First-principles data

| Crystal | Space group | System | Method | Remark | Maximum change in position of a host atom [angstrom] |
|---|---|---|---|---|---|
| triclinic La2ScFeO6 | P-1 | neutral interstitial O (O_{i}), periodic cell with 30 atoms | DFT-PBEsol | not the ground state | 0.812 |
| monoclinic Ba2Mn2As2O | C2/m | neutral interstitial H (H_{i}), periodic cell with 28 atoms | DFT-r2SCAN | - | 0.214 |
| trigonal Hf2CoNi2Si4 | P3m1 | neutral interstitial Si (Si_{i}), periodic cell with 36 atoms | DFT-r2SCAN | - | 0.349 |
| orthorhombic Cs2As3 | Fmmm | neutral interstitial As (As_{i}), periodic cell with 30 atoms | DFT-r2SCAN | - | 1.416 |
| PH4Br | P4/nmm | neutral H interstitial, 48-atom cell | r2SCAN+D3(BJ) | - | 0.224 |
| orthorhombic LaPd4Al | Cmmm | neutral interstitial La (La_{i}), periodic cell with 36 atoms | DFT-r2SCAN | - | 1.569 |
| triclinic La6As2P3Se | P-1 | neutral interstitial H (H_{i}), periodic cell with 36 atoms | DFT-r2SCAN | - | 0.153 |
| trigonal LaGa2Ge2 | P-3m1 | neutral interstitial Ge (Ge_{i}), periodic cell with 30 atoms | DFT-r2SCAN | - | 2.646 |